Computed values

HSE06 at r²SCAN's lattice run on cubic Y2O3 in Ia-3, N on O's site next to Si on Y's site, charge 0, C1 symmetry, local vibrational mode: the 3rd highest of 4 (remark: its lab check passed, but had no case like this) finished: harmonic vibrational wavenumber = 703 cm^-1
r2SCAN meta-GGA run on Ni at the Rh/TiN coincidence phase boundary with (111) planes facing each other and N-terminated TiN, Γ = 1/1.00 atoms/nm², 16:13 interface supercell, twisted by 13.9°, TiN lattice strained -0.4% and -0.4% (remark: not checked against measurements; an idealized interface, with no sites tried inside the TiN; the host has moments that may be an artifact) finished: surface segregation energy, substitutional solute in bulk Rh to the Rh fracture surface, negative if bound = -0.22 eV